Cl-terminated m-HfO<sub>2</sub>(-111) (9.2 Cl nm⁻²), ligand transfer Cl* + Hdmae → dmae* + HCl (dmae = 2-dimethylaminoethoxide), which hands dmae to a top Hf atom (originally bonded to 4 O and 3 Cl), 1.31 nm² cell | transition-state theory on HSE06-D3(BJ)//r²SCAN+rVV10 (remark: r2SCAN+rVV10 missed its lab check on barriers; a lower path may exist; includes the strain of a crowded layer) | lg(r/s⁻¹) per free surface site at 150 °C, starting from the gas at a pressure of 1 Torr -7.5 | lg(r/s⁻¹) per free surface site at 250 °C, starting from the gas at a pressure of 1 Torr -6.2 | lg(r/s⁻¹) per free surface site at 350 °C, starting from the gas at a pressure of 1 Torr -5.2 | base-10 logarithm of the forward rate constant in s⁻¹ at 150 °C, with the adsorbed state as the initial state -2.0 | base-10 logarithm of the forward rate constant in s⁻¹ at 250 °C, with the adsorbed state as the initial state 0.8 | base-10 logarithm of the forward rate constant in s⁻¹ at 350 °C, with the adsorbed state as the initial state 2.8
diamond(111) with every top-layer C capped by a single F, etch step (*C)3CF + F(g) → (*C)2CF2 + *C• (F• breaking the C-C back bond), 0.88 nm² cell | transition-state theory on r²SCAN+rVV10 (remark: this method missed its lab check on barriers; semilocal DFT tends to lower or remove radicals' barriers) | lg(r/s⁻¹) per free surface site at 25 °C, starting from the gas at a pressure of 1 Torr -86.8 | lg(r/s⁻¹) per free surface site at 250 °C, starting from the gas at a pressure of 1 Torr -47.9 | lg(r/s⁻¹) per free surface site at 600 °C, starting from the gas at a pressure of 1 Torr -27.1 | base-10 logarithm of the forward rate constant in s⁻¹ at 25 °C, with the adsorbed state as the initial state -80.7
Ge(100) 2×1 with both atoms of every dimer bearing one I, etch step (*Ge)2(*GeI)GeI + HF(g) → (*Ge)2(*GeI)GeF + HI(g) (HF replacing I), 1.28 nm² cell | transition-state theory on RPBE//r²SCAN+rVV10 (remark: r2SCAN+rVV10 missed its lab check on barriers) | lg(r/s⁻¹) per free surface site at 25 °C, starting from the gas at a pressure of 1 Torr -16.4 | lg(r/s⁻¹) per free surface site at 250 °C, starting from the gas at a pressure of 1 Torr -8.0 | lg(r/s⁻¹) per free surface site at 600 °C, starting from the gas at a pressure of 1 Torr -3.5
α-cristobalite SiO<sub>2</sub>(101) at a single-silanol coverage of 4.9 groups/nm², etch step (*CH2)(*O)2SiF + CH3F(g) → (*CH2)(*O)SiF2 + *OCH3 (CH3F breaking the Si-O back bond; CH2 in place of one of the site's O neighbours), 1.63 nm² cell | transition-state theory on HSE06-D3(BJ)//r²SCAN+rVV10 with a CCSD(T) cluster correction (remark: r2SCAN+rVV10 missed its lab check on barriers; a lower path may exist) | log10 of the rate of passage through the TS in s⁻¹ per free site from the gas-phase reactant at 1 Torr and 25 °C -53.9 | log10 of the rate of passage through the TS in s⁻¹ per free site from the gas-phase reactant at 1 Torr and 250 °C -30.2 | log10 of the rate of passage through the TS in s⁻¹ per free site from the gas-phase reactant at 1 Torr and 600 °C -17.3 | log10 of the forward rate constant (s⁻¹) at 25 °C, starting from the adsorbed reactant -49.8 | log10 of the forward rate constant (s⁻¹) at 250 °C, starting from the adsorbed reactant -23.7 | log10 of the forward rate constant (s⁻¹) at 600 °C, starting from the adsorbed reactant -9.8
NH-terminated TiN(111) with NH at every N site of the next layer, reaction N-H* + Si2Cl6 → N-Si(SiCl3)Cl2* + HCl (first ligand exchange; SiCl3 = trichlorosilyl), 0.93 nm² cell | transition-state theory on rev-vdW-DF2//r²SCAN+rVV10 (remark: r2SCAN+rVV10 missed its lab check on barriers; a lower path may exist) | log rate (base 10, s⁻¹ per free site) with the gas at 1 Torr as the initial state, at 100 °C -12.0 | log rate (base 10, s⁻¹ per free site) with the gas at 1 Torr as the initial state, at 200 °C -9.6 | log rate (base 10, s⁻¹ per free site) with the gas at 1 Torr as the initial state, at 300 °C -8.0 | log rate (base 10, s⁻¹ per free site) with the gas at 1 Torr as the initial state, at 400 °C -6.9 | base-10 logarithm of the rate constant (s⁻¹) at 100 °C, with the adsorbed state as the initial state -5.1 | base-10 logarithm of the rate constant (s⁻¹) at 200 °C, with the adsorbed state as the initial state -1.6
β-phase Si<sub>3</sub>N<sub>4</sub>(0001) with surface densities of 6.0 nm⁻² for fluorine and 6.0 nm⁻² for NH, ligand transfer F* + SiHCl(CH3)2 → Cl* + SiHF(CH3)2, which hands Cl to a top Si atom (originally bonded to 3 N and 1 F), 1.50 nm² cell | transition-state theory on HSE06-D3(BJ)//r²SCAN+rVV10 (remark: r2SCAN+rVV10 missed its lab check on barriers) | lg(r/s⁻¹) per free surface site at 150 °C, starting from the gas at a pressure of 1 Torr -21.5 | lg(r/s⁻¹) per free surface site at 250 °C, starting from the gas at a pressure of 1 Torr -17.4 | lg(r/s⁻¹) per free surface site at 350 °C, starting from the gas at a pressure of 1 Torr -14.5 | base-10 logarithm of the forward rate constant in s⁻¹ at 150 °C, with the adsorbed state as the initial state -15.7 | base-10 logarithm of the forward rate constant in s⁻¹ at 250 °C, with the adsorbed state as the initial state -10.4 | base-10 logarithm of the forward rate constant in s⁻¹ at 350 °C, with the adsorbed state as the initial state -6.8
otherwise clean InAs(001)-β2(2×4), reaction H2(g) + CH3* → H* + CH4(g) (exchange with a surface group; the molecule's H atom bonds to the surface group's C atom, and the rest of the molecule stays on the surface) at a surface In atom at the trench's edge, a neighbouring As bears H, 2.96 nm² cell | transition-state theory on RPBE//r²SCAN+rVV10 (remark: not checked against measurements) | log rate (base 10, s⁻¹ per free site) with the gas at 1 Torr as the initial state, at 400 °C -8.9 | log rate (base 10, s⁻¹ per free site) with the gas at 1 Torr as the initial state, at 550 °C -6.8 | log rate (base 10, s⁻¹ per free site) with the gas at 1 Torr as the initial state, at 700 °C -5.3
hexagonal BN monolayer, reaction NH3 → NH2* + H* (dissociative adsorption), 1.35 nm² cell | transition-state theory on RPBE//r²SCAN+rVV10 (remark: r2SCAN+rVV10 missed its lab check on barriers) | lg(r/s⁻¹) per vacant site for reaction from the gas phase at 100 °C and 1 Torr -24.7 | lg(r/s⁻¹) per vacant site for reaction from the gas phase at 200 °C and 1 Torr -19.1 | lg(r/s⁻¹) per vacant site for reaction from the gas phase at 300 °C and 1 Torr -15.5 | lg(r/s⁻¹) per vacant site for reaction from the gas phase at 400 °C and 1 Torr -12.9
hydroxylated wurtzite ZnO(0001), OH_br density = 5.6 nm⁻² (br = bridging), reaction O-SnCl3* + H2O → O-SnCl2(OH)* + HCl (co-reactant's ligand exchange; following O-H* + SnCl4 → O-SnCl3* + HCl; the grafted Sn is bonded to one O and one OH of the surface), 1.08 nm² cell | transition-state theory on HSE06-D3(BJ)//r²SCAN+rVV10 (remark: r2SCAN+rVV10 missed its lab check on barriers; a higher saddle may lie on the way; the barrier may be largely the molecule's release from another site; the polar slab has an unscreened field; the products lie above the transition state; the saddle may be that of another motion) | log rate (base 10, s⁻¹ per free site) with the gas at 1 Torr as the initial state, at 300 °C 0.6 | log rate (base 10, s⁻¹ per free site) with the gas at 1 Torr as the initial state, at 400 °C 0.9 | base-10 logarithm of the rate constant (s⁻¹) at 100 °C, with the adsorbed state as the initial state -6.5 | base-10 logarithm of the rate constant (s⁻¹) at 200 °C, with the adsorbed state as the initial state -2.2 | base-10 logarithm of the rate constant (s⁻¹) at 300 °C, with the adsorbed state as the initial state 0.7 | base-10 logarithm of the rate constant (s⁻¹) at 400 °C, with the adsorbed state as the initial state 2.7
otherwise clean 2×2 reconstruction of the GaAs(111)A face, reaction PH3(g) + Cl* → PH2* + HCl(g) (exchange with a surface group; the molecule's H atom bonds to the surface group's Cl atom, and the rest of the molecule stays on the surface) at a surface Ga atom, a neighbouring As bears H, 1.66 nm² cell | transition-state theory on HSE06-D3(BJ)//r²SCAN+rVV10 (remark: not checked against measurements; the products lie above the transition state; the saddle may be that of another motion) | log rate (base 10, s⁻¹ per free site) with the gas at 1 Torr as the initial state, at 400 °C -3.1 | log rate (base 10, s⁻¹ per free site) with the gas at 1 Torr as the initial state, at 550 °C -1.8 | log rate (base 10, s⁻¹ per free site) with the gas at 1 Torr as the initial state, at 700 °C -0.9 | base-10 logarithm of the rate constant (s⁻¹) at 400 °C, with the adsorbed state as the initial state 1.3 | base-10 logarithm of the rate constant (s⁻¹) at 550 °C, with the adsorbed state as the initial state 3.5 | base-10 logarithm of the rate constant (s⁻¹) at 700 °C, with the adsorbed state as the initial state 5.0
β-ZrF<sub>4</sub>(100) slab with one ZrF<sub>4</sub> unit added, ligand transfer F* + BCl3 → Cl* + BFCl2, which hands Cl to the added Zr atom (originally bonded to 6 F), 1.54 nm² cell | transition-state theory on RPBE//r²SCAN+rVV10 (remark: r2SCAN+rVV10 missed its lab check on barriers) | lg(r/s⁻¹) per free surface site at 150 °C, starting from the gas at a pressure of 1 Torr -5.1 | lg(r/s⁻¹) per free surface site at 250 °C, starting from the gas at a pressure of 1 Torr -3.9 | lg(r/s⁻¹) per free surface site at 350 °C, starting from the gas at a pressure of 1 Torr -3.1
bare (11-20) face of 4H-SiC, etch step CHF3(g) → CF2 (on 1 C and 1 Si) + F (on 1 Si) + H (on 1 C) (CHF3 breaking its C-F bond), 1.07 nm² cell | transition-state theory on RPBE//r²SCAN+rVV10 (remark: not checked against measurements; other bonds change too) | lg(r/s⁻¹) per free surface site at 25 °C, starting from the gas at a pressure of 1 Torr -3.8 | lg(r/s⁻¹) per free surface site at 250 °C, starting from the gas at a pressure of 1 Torr -1.4 | lg(r/s⁻¹) per free surface site at 600 °C, starting from the gas at a pressure of 1 Torr 0.2
otherwise pristine InP(001)-2×4 in the mixed-dimer model, reaction H2(g) + Cl* → H* + HCl(g) (exchange with a surface group; the molecule's H atom bonds to the surface group's Cl atom, and the rest of the molecule stays on the surface) at a surface In atom, a neighbouring P bears H, 2.77 nm² cell | transition-state theory on ωB97M-V//r²SCAN+rVV10 (remark: not checked against measurements) | log rate (base 10, s⁻¹ per free site) with the gas at 1 Torr as the initial state, at 400 °C -7.2 | log rate (base 10, s⁻¹ per free site) with the gas at 1 Torr as the initial state, at 550 °C -5.1 | log rate (base 10, s⁻¹ per free site) with the gas at 1 Torr as the initial state, at 700 °C -3.7
bare rutile TiO<sub>2</sub>(110), reaction H2 → H* + H* (dissociative adsorption), 1.15 nm² cell | transition-state theory on ωB97M-V//r²SCAN+rVV10 (remark: r2SCAN+rVV10 missed its lab check on barriers; sensitive to the slab's thickness) | log rate (base 10, s⁻¹ per free site) with the gas at 1 Torr as the initial state, at 100 °C -7.2 | log rate (base 10, s⁻¹ per free site) with the gas at 1 Torr as the initial state, at 200 °C -5.0 | log rate (base 10, s⁻¹ per free site) with the gas at 1 Torr as the initial state, at 300 °C -3.5 | log rate (base 10, s⁻¹ per free site) with the gas at 1 Torr as the initial state, at 400 °C -2.5
(100)-oriented NiO with a clean surface, ligand transfer O* + CCl4 → O-CCl3* + Cl*, which hands Cl to a top Ni atom (originally bonded to 5 O), 1.38 nm² cell | transition-state theory on HSE06-D3(BJ)//r²SCAN+rVV10 (remark: not checked against measurements; a spin crossing wasn't calculated; its electronic state is in doubt; other bonds change too) | lg(r/s⁻¹) per free surface site at 150 °C, starting from the gas at a pressure of 1 Torr -18.1 | lg(r/s⁻¹) per free surface site at 250 °C, starting from the gas at a pressure of 1 Torr -14.1 | lg(r/s⁻¹) per free surface site at 350 °C, starting from the gas at a pressure of 1 Torr -11.4
Cl-terminated Si<sub>0.5</sub>Ge<sub>0.5</sub>(100)-(2×1) with one Cl per dimer atom, etch step (*Ge)2SiCl2 + H(g) → (*Ge)SiHCl2 + *Ge• (H• breaking the Si-Ge back bond, from the Si side; once the site has reacted with 1 Cl2), at a site with one Si that starts bonded to Cl at 2.03, Cl at 2.09, Ge at 2.37 and Ge at 2.43 Å, whose 2.43 Å bond breaks, 1.22 nm² cell | transition-state theory on RPBE//r²SCAN+rVV10 (remark: r2SCAN+rVV10 missed its lab check on barriers; a lower path may exist; for an etchant aimed at that atom, though a free one may go elsewhere; includes the strain of a crowded layer; one random arrangement of the alloy; semilocal DFT tends to lower or remove radicals' barriers; the saddle may be that of another motion) | log10 of the rate of passage through the TS in s⁻¹ per free site from the gas-phase reactant at 1 Torr and 25 °C -0.2 | log10 of the rate of passage through the TS in s⁻¹ per free site from the gas-phase reactant at 1 Torr and 250 °C 2.1 | log10 of the rate of passage through the TS in s⁻¹ per free site from the gas-phase reactant at 1 Torr and 600 °C 3.3
clean AlN(10-10), reaction N2H4(g) → NH2* + NH2* (dissociative adsorption; NH2 goes to the Al atom and NH2 to the N atom) at two top atoms that face each other across a trough (bare Al and bare N), 1.23 nm² cell | transition-state theory on r²SCAN+rVV10 (remark: this method missed its lab check on barriers) | lg(r/s⁻¹) per vacant site for reaction from the gas phase at 1100 °C and 1 Torr 3.5 | lg(r/s⁻¹) per vacant site for reaction from the gas phase at 1350 °C and 1 Torr 3.6 | lg(r/s⁻¹) per vacant site for reaction from the gas phase at 1600 °C and 1 Torr 3.6 | log_10 k(1100 °C) for barrier crossing by the adsorbed reactant (k in s⁻¹) 6.0 | log_10 k(1350 °C) for barrier crossing by the adsorbed reactant (k in s⁻¹) 7.4 | log_10 k(1600 °C) for barrier crossing by the adsorbed reactant (k in s⁻¹) 8.5
Si(100)-2×1 with the dangling bond of every dimer atom saturated by one Cl, etch step (*Si)2(*SiCl)Si• + PF5(g) → (*Si)2(*SiCl)SiF + PF4(g) (the dangling bond taking F from PF5), 1.18 nm² cell | transition-state theory on r²SCAN+rVV10 (remark: this method missed its lab check on barriers; semilocal DFT tends to lower or remove radicals' barriers) | log10 of the rate of passage through the TS in s⁻¹ per free site from the gas-phase reactant at 1 Torr and 25 °C -8.2 | log10 of the rate of passage through the TS in s⁻¹ per free site from the gas-phase reactant at 1 Torr and 250 °C -3.4 | log10 of the rate of passage through the TS in s⁻¹ per free site from the gas-phase reactant at 1 Torr and 600 °C -0.6 | log10 of the forward rate constant (s⁻¹) at 25 °C, starting from the adsorbed reactant -0.8 | log10 of the forward rate constant (s⁻¹) at 250 °C, starting from the adsorbed reactant 5.2
hydroxylated alpha-Al<sub>2</sub>O<sub>3</sub> (0001) surface with 15.3 bridging OH groups per square nanometre, reaction O-AlH2(NEtMe2)* + H2O → O-AlH(OH)(NEtMe2)* + H2 (co-reactant's ligand exchange; following O-H* + AlH3(NEtMe2) → O-AlH2(NEtMe2)* + H2; the grafted Al is bonded to one O and one OH of the surface), 1.37 nm² cell | transition-state theory on rev-vdW-DF2//r²SCAN+rVV10 (remark: r2SCAN+rVV10 missed its lab check on barriers; other bonds change too) | log rate (base 10, s⁻¹ per free site) with the gas at 1 Torr as the initial state, at 200 °C 4.9 | log rate (base 10, s⁻¹ per free site) with the gas at 1 Torr as the initial state, at 300 °C 4.6 | log rate (base 10, s⁻¹ per free site) with the gas at 1 Torr as the initial state, at 400 °C 4.4 | base-10 logarithm of the rate constant (s⁻¹) at 100 °C, with the adsorbed state as the initial state 7.6 | base-10 logarithm of the rate constant (s⁻¹) at 200 °C, with the adsorbed state as the initial state 8.7 | base-10 logarithm of the rate constant (s⁻¹) at 300 °C, with the adsorbed state as the initial state 9.5
H-covered Ge(001)-2×1, reaction Si3H8(g) + H* → SiH3* + Si2H6(g) (exchange with a surface group; the two bonds swap partners) at a surface Sn atom next to Ge, 2.56 nm² cell | transition-state theory on r²SCAN+rVV10 (remark: not checked against measurements) | log rate (base 10, s⁻¹ per free site) with the gas at 1 Torr as the initial state, at 300 °C -11.8 | log rate (base 10, s⁻¹ per free site) with the gas at 1 Torr as the initial state, at 400 °C -9.9 | log rate (base 10, s⁻¹ per free site) with the gas at 1 Torr as the initial state, at 500 °C -8.4 | base-10 logarithm of the rate constant (s⁻¹) at 300 °C, with the adsorbed state as the initial state -3.2 | base-10 logarithm of the rate constant (s⁻¹) at 400 °C, with the adsorbed state as the initial state -0.8 | base-10 logarithm of the rate constant (s⁻¹) at 500 °C, with the adsorbed state as the initial state 1.0
ZnF2(110), ligand transfer F* + GeCl4 → Cl* + GeFCl3, which hands Cl to a top Zn atom (originally bonded to 5 F), 1.65 nm² cell | transition-state theory on RPBE//r²SCAN+rVV10 (remark: r2SCAN+rVV10 missed its lab check on barriers) | lg(r/s⁻¹) per free surface site at 150 °C, starting from the gas at a pressure of 1 Torr -11.0 | lg(r/s⁻¹) per free surface site at 250 °C, starting from the gas at a pressure of 1 Torr -8.8 | lg(r/s⁻¹) per free surface site at 350 °C, starting from the gas at a pressure of 1 Torr -7.2
HfF<sub>4</sub>(100) surface, ligand transfer F* + SiCl4 → Cl* + SiFCl3, which hands Cl to a top Hf atom (originally bonded to 6 F; already with 1 Cl in place of as many F), 1.52 nm² cell | transition-state theory on rev-vdW-DF2//r²SCAN+rVV10 (remark: r2SCAN+rVV10 missed its lab check on barriers) | lg(r/s⁻¹) per free surface site at 150 °C, starting from the gas at a pressure of 1 Torr -6.8 | lg(r/s⁻¹) per free surface site at 250 °C, starting from the gas at a pressure of 1 Torr -5.5 | lg(r/s⁻¹) per free surface site at 350 °C, starting from the gas at a pressure of 1 Torr -4.5 | base-10 logarithm of the forward rate constant in s⁻¹ at 150 °C, with the adsorbed state as the initial state 0.9 | base-10 logarithm of the forward rate constant in s⁻¹ at 250 °C, with the adsorbed state as the initial state 2.9 | base-10 logarithm of the forward rate constant in s⁻¹ at 350 °C, with the adsorbed state as the initial state 4.3
hydroxylated β-Ga2O3(010), with 5.8 terminal OH and 5.8 bridging OH per nm², reaction O-H* + SiH2Cl2 → O-SiH2Cl* + HCl (first ligand exchange), 1.37 nm² cell | transition-state theory on rev-vdW-DF2//r²SCAN+rVV10 (remark: r2SCAN+rVV10 missed its lab check on barriers; a higher saddle may lie on the way; a lower path may exist; other bonds change too) | lg(r/s⁻¹) per vacant site for reaction from the gas phase at 100 °C and 1 Torr 1.2 | lg(r/s⁻¹) per vacant site for reaction from the gas phase at 200 °C and 1 Torr 1.1 | lg(r/s⁻¹) per vacant site for reaction from the gas phase at 300 °C and 1 Torr 1.1 | lg(r/s⁻¹) per vacant site for reaction from the gas phase at 400 °C and 1 Torr 1.1
amorphous Si2N2O with 1.7 NH2, 3.4 OH and 3.4 NH per nm², etch step (*O)Si(OH)3 + H2O(g) → *OH + Si(OH)4(g) (H2O breaking the last Si-O back bond, with a neighbouring group of the surface as the proton's relay; once the site has reacted with 2 H2O), at the Si that starts bonded to O at 1.62, O at 1.62, O at 1.63 and O at 1.63 Å, whose 1.62 Å bond breaks, 1.18 nm² cell | transition-state theory on HSE06-D3(BJ)//r²SCAN+rVV10 (remark: r2SCAN+rVV10 missed its lab check on barriers; its edge-sharing tetrahedra may be unusually reactive; one patch of a glass that a learned potential made; one site of one small amorphous model; the products lie above the transition state; the surface is metastable, as it has a lower form) | log10 of the rate of passage through the TS in s⁻¹ per free site from the gas-phase reactant at 1 Torr and 25 °C -14.1 | log10 of the rate of passage through the TS in s⁻¹ per free site from the gas-phase reactant at 1 Torr and 250 °C -7.1 | log10 of the rate of passage through the TS in s⁻¹ per free site from the gas-phase reactant at 1 Torr and 600 °C -3.3 | log10 of the forward rate constant (s⁻¹) at 25 °C, starting from the adsorbed reactant -10.8 | log10 of the forward rate constant (s⁻¹) at 250 °C, starting from the adsorbed reactant -0.8 | log10 of the forward rate constant (s⁻¹) at 600 °C, starting from the adsorbed reactant 4.4
AlOF in the amorphous phase, ligand transfer F* + NbCl5 → Cl* + NbFCl4, which hands Cl to a top Al atom (originally bonded to 4 F and 2 O), 1.39 nm² cell | transition-state theory on rev-vdW-DF2//r²SCAN+rVV10 (remark: r2SCAN+rVV10 missed its lab check on barriers; a higher saddle may lie on the way; a lower path may exist; one site of one small amorphous model; the barrier may be largely the molecule's release from another site; the products lie above the transition state; the starting site has a lower form) | lg(r/s⁻¹) per free surface site at 250 °C, starting from the gas at a pressure of 1 Torr -0.4 | lg(r/s⁻¹) per free surface site at 350 °C, starting from the gas at a pressure of 1 Torr -0.4 | base-10 logarithm of the forward rate constant in s⁻¹ at 150 °C, with the adsorbed state as the initial state -3.4 | base-10 logarithm of the forward rate constant in s⁻¹ at 250 °C, with the adsorbed state as the initial state -0.4 | base-10 logarithm of the forward rate constant in s⁻¹ at 350 °C, with the adsorbed state as the initial state 1.6
LaF3(0001), ligand transfer F* + Zn(C2H5)2 → C2H5* + ZnF(C2H5), which hands C2H5 to a top La atom (originally bonded to 9 F), 1.33 nm² cell | transition-state theory on r²SCAN+rVV10 (remark: this method missed its lab check on barriers; a lower path may exist; the barrier may be largely the molecule's release from another site; the products lie above the transition state) | lg(r/s⁻¹) per free surface site at 150 °C, starting from the gas at a pressure of 1 Torr -11.3 | lg(r/s⁻¹) per free surface site at 250 °C, starting from the gas at a pressure of 1 Torr -9.0 | lg(r/s⁻¹) per free surface site at 350 °C, starting from the gas at a pressure of 1 Torr -7.5 | base-10 logarithm of the forward rate constant in s⁻¹ at 150 °C, with the adsorbed state as the initial state -7.8 | base-10 logarithm of the forward rate constant in s⁻¹ at 250 °C, with the adsorbed state as the initial state -3.9 | base-10 logarithm of the forward rate constant in s⁻¹ at 350 °C, with the adsorbed state as the initial state -1.3